Computed values

Q: What does r²SCAN give for Y2Rh4Ge3Sb [P-4m2]?
A: The electrons per atom (filled shells, Ge 4p) is 2.8, the band centre from the Fermi level (filled shells, Ge 4p) is -3.74 eV, the electrons per atom (filled shells, Sb 5s) is 1.4, the band centre from the Fermi level (filled shells, Sb 5s) is -10.70 eV, the electrons per atom (filled shells, Sb 5p) is 3.2 and the band centre from the Fermi level (filled shells, Sb 5p) is -4.42 eV.

Task: estimate the r²SCAN+rVV10 result for C15H20O2 [Cc].
Answer: electron effective mass 16.00 electron masses

Q: What does r²SCAN give for La2Pd4InAs3 [P-4m2]?
A: The states at the Fermi level is 0.37 per eV per atom.

Q: What does r²SCAN+rVV10 give for K3Y2PuSe6 [C2/m]?
A: The other spins edge below the valence band top is 0.96 eV and the other spins edge above the conduction band bottom is 0.61 eV.

Q: What does r²SCAN give for LaRh5P2 [Immm]?
A: The mean Bader charge (La) is 1.62 e, the mean Bader charge (Rh) is -0.27 e and the mean Bader charge (P) is -0.14 e.

Task: estimate the r²SCAN+rVV10 result for Cs3BaPb2Br9 [P-3m1].
Answer: mean Bader charge (Cs) 0.89 e, mean Bader charge (Ba) 1.54 e, mean Bader charge (Pb) 1.20 e and mean Bader charge (Br) -0.73 e

Task: estimate the r²SCAN+rVV10 result for NaLi3Pa2Te6 [C2/m].
Answer: formation energy -1.08 eV per atom

Task: estimate the r²SCAN result for Rb3K5H8 [R-3m].
Answer: electrons per atom (filled shells, Rb 4p) 6.0, band centre from the valence band top (filled shells, Rb 4p) -10.45 eV, electrons per atom (filled shells, K 3p) 6.0, band centre from the valence band top (filled shells, K 3p) -13.11 eV, electrons per atom (filled shells, H 1s) 1.6 and band centre from the valence band top (filled shells, H 1s) -0.46 eV

Q: What does r²SCAN+rVV10 shifted to the HSE06 gap give for C13H8Cu2N3O4 [Cc]?
A: The refractive index at 589 nm (at 3° from c) is 1.77, the refractive index at 589 nm (along b) is 1.84 and the refractive index at 589 nm (nearly perpendicular to the bc plane) is 1.86.

Task: estimate the r²SCAN result for TaNb3In2C2 [P3m1].
Answer: mean Bader basin volume (Ta) 14.6 Å³, mean Bader basin volume (Nb) 14.4 Å³, mean Bader basin volume (In) 22.8 Å³ and mean Bader basin volume (C) 11.3 Å³

Task: estimate the r²SCAN+U result for BaMnP2O7 [P21/c].
Answer: gap slope with pressure -14.7 meV/GPa, computed gap slope with log volume 0.87 eV, computed least direct gap slope with log volume 0.64 eV, log moment slope with log volume 0.02 and hydrostatic bulk modulus 59.0 GPa

Q: What does r²SCAN give for CaY3Pt4 [Pm]?
A: The plasma frequency is 3.53 eV, the rms Fermi velocity is 4.57 ×10⁵ m/s, the resistivity times mean free path is 19.3 ×10⁻¹⁶ Ω m², the lowest plasma frequency is 3.03 eV, the highest plasma frequency is 3.76 eV and the resistivity times mean free path along best axis is 17.2 ×10⁻¹⁶ Ω m².

Task: estimate the r²SCAN with spin–orbit coupling result for PbAl2I2Br6 [C2/m].
Answer: valence spin splitting 0.00 meV, valence spin splitting coefficient α 0.00 eV Å, conduction spin splitting 0.00 meV and conduction spin splitting coefficient α 0.00 eV Å

Q: What does r²SCAN give for LaSc2Pd [P4/mmm]?
A: The quadrupole coupling size (Sc) is 7.82 MHz, the highest NQR line (Sc) is 1.67 MHz, the field gradient Vzz (Pd) is -1.03 ×10²¹ V/m², the field gradient's asymmetry (Pd) is 0.00, the quadrupole coupling size (Pd) is 16.4 MHz and the highest NQR line (Pd) is 4.91 MHz.

Task: estimate the r²SCAN+U result for Y2VO5 [C2/c].
Answer: mean Bader basin volume (Y) 12.7 Å³, mean Bader basin volume (V) 8.6 Å³ and mean Bader basin volume (O) 15.7 Å³

Task: estimate the r²SCAN result for NbVAl6 [P4/mmm].
Answer: interband ε2 (0.5 eV) 14, interband ε2 (0.75 eV) 15, interband ε2 (1 eV) 14, interband ε2 (1.25 eV) 14, interband ε2 (1.5 eV) 19 and interband ε2 (2 eV) 25